CH3CH(CH3)NC(CH3)N* + O* -> CH3C(CH3)NC(CH3)N* + OH* on Cu (111) by RPBE//rev-vdW-DF2 → activation barrier from the separately adsorbed reactants 0.97 eV
Ga2O3 (C2/m), cleavage on the (-201) plane, β-gallia-type structure, axes b < c < a, β = 104°, a corrugated cut whose sides interlock by 0.03 Å, with Ga outermost on both sides by DFT (r2SCAN) → longitudinal elastic stiffness along the plane's normal 294 GPa
interstitial N at the coincidence interface of B20 CoSi(001) with N-terminated TiN(111), one solute atom per 1.15 nm², matched at 6:15 surface cells, rotated by 0°, TiN strained by 1.5% and -2.4% by DFT-PBEsol (remark: the same calculation in r2SCAN missed its lab check; an idealized interface, with no sites tried inside the TiN; the interface was relaxed in a higher electronic state) → Rice-Wang change in the work of separation per solute atom (negative if embrittling) (solute on the CoSi fracture surface) -0.02 eV
HI adsorbed on Si(100)-(2×1) with one OH and one H per dimer, all OH on the same side of the row, coverage 0.85 per nm², intact by r2SCAN+rVV10 (remark: not checked against measurements; at best metastable, as a reacted form is lower in r2SCAN+rVV10) → adsorption energy (negative if bound) -0.31 eV
Al interstitial in hydrogenated amorphous silicon carbonitride (a-SiCN:H, 39 at.% H), Fermi level at mid-gap by PBEsol on r2SCAN geometries (remark: not checked against measurements; the glass is a bond-switching model) → most stable charge state 1 e
non-polar orthorhombic (Pbcn) Hf0.5Zr0.5O2 with Lu on 3.12% of the cation sites and Ta on 3.12% of the cation sites, stress-free, one quasi-random Hf15Zr15LuTaO64 cell by DFT (r2SCAN) (remark: not checked against measurements) → shortest edge of the pseudocubic cell 4.946 Å, middle edge of the pseudocubic cell 5.230 Å, longest edge of the pseudocubic cell 5.736 Å
gaseous Al(Me-amd), name: (N,N'-dimethylacetamidinato)aluminium by binary-encounter-Bethe (BEB) theory on Hartree-Fock orbitals with an ωB97M-V threshold (remark: not checked against measurements) → total electron-impact ionization cross section at 8 eV 0.567 Å², total electron-impact ionization cross section at 10 eV 1.69 Å², total electron-impact ionization cross section at 12 eV 2.76 Å², total electron-impact ionization cross section at 15 eV 4.38 Å², total electron-impact ionization cross section at 20 eV 7.74 Å², total electron-impact ionization cross section at 30 eV 12.7 Å²
Co (Fm-3m), interstitial F, ferromagnetic, under 1 bar of F2, if no compound forms by RPBE (remark: not checked against measurements) → log10 of the solubility in F atoms per host atom (100 °C) -23.4, log10 of the solubility in F atoms per host atom (400 °C) -14.8, log10 of the solubility in F atoms per host atom (800 °C) -10.7
amorphous mixed oxide of indium, gallium and zinc in the atomic proportions 4:2:3, O atom (of a hydroxyl; neighbours Zn at 2.12 Å (which has 5 O), In at 2.24 Å (6 O), In at 2.31 Å (6 O); H at 0.996 Å; 1.0 Å from the defect) at interstitial H (charge -1; as a hydroxyl; nearest metals In at 2.3 Å, In at 2.5 Å, Zn at 2.5 Å, In at 2.6 Å and In at 2.8 Å) by r2SCAN ΔSCF (remark: a learned potential made the glass; metals trap two of the electrons, and in HSE06 such forms are almost never as stable as charge +1; without the cell's charged background, about 0.2 eV higher per unit of positive charge) → core-level O 1s binding-energy shift (relative to its element's mean in the defect-free film) 1.01 eV
gaseous SnOF2⁻, doublet, anion of: difluorooxotin by ωB97X-D3(BJ) → harmonic wavenumber (mode 1 of 6 in ascending order) 139 cm-1, harmonic wavenumber (mode 2 of 6 in ascending order) 160 cm-1, harmonic wavenumber (mode 3 of 6 in ascending order) 179 cm-1, harmonic wavenumber (mode 4 of 6 in ascending order) 496 cm-1, harmonic wavenumber (mode 5 of 6 in ascending order) 508 cm-1, harmonic wavenumber (mode 6 of 6 in ascending order) 570 cm-1
N on O's site in amorphous InGaZnO4 of low density (5.53 g/cm³), at an O site originally bonded to Zn at 2.07 Å, In at 2.09 Å, In at 2.15 Å, Zn at 2.17 Å by hybrid DFT (HSE06) (remark: a learned potential made the glass; not checked against measurements, and a related check on crystals missed; the RPA puts such levels lower in energy; one site in one model) → transition level below conduction band (+1/-1) 0.88 eV
the reaction SiBr2Cl* → SiBrCl* + Br* on Si-terminated C49-TiSi2(021) (axes a < c < b) by rev-vdW-DF2 (remark: this method missed its lab check) → activation barrier from the adsorbed reactant 0.40 eV
hydroxylated monoclinic ZrO2 (-111) surface with a bridging OH density of 4.5 nm⁻², reaction O-H* + MoCl5 → O-MoCl4* + HCl, 1.33 nm² cell, gas at 10 Pa by transition-state theory on r2SCAN+rVV10 (remark: this method missed its lab check on sticking probabilities; a lower path may exist; includes a rearrangement of the surface; with estimated vibrations) → Arrhenius activation energy of the reaction from the adsorbed state (250 °C) 1.21 eV, log10 of the prefactor of the reaction from the adsorbed state in s⁻¹ (250 °C) 12.9, log10 of the rate constant of the reaction from the adsorbed state in s⁻¹ (250 °C) 1.3
wurtzite AlN with Lu on 33.3% of the cation sites, (0001) film at +1% biaxial strain, one quasi-random Al32Lu16N48 cell, lowest unconstrained path found for polarization reversal in 48 formula units by HSE06 on r2SCAN+rVV10 geometries (remark: not checked against measurements) → switching barrier 38.9 meV per formula unit
the reaction SiN* → N* + Si* on Si-terminated NbSi2(10-12) by optB88-vdW//rev-vdW-DF2 (remark: the same calculation in rev-vdW-DF2 missed its lab check) → activation barrier from the adsorbed reactant 1.03 eV
M-phase (P21/c) HfO2 (001) film with 4 layers of metal ions and vacuum on both sides, with 2 H2O taken up on each face per 26 Å² cell by r2SCAN+rVV10 (remark: this method missed its lab check) → surface energy (mean of both faces, relative to the crystal and free H2O at 0 K) -0.04 J/m2, energy change from the bare film (per H2O taken up, negative if favorable) -1.677 eV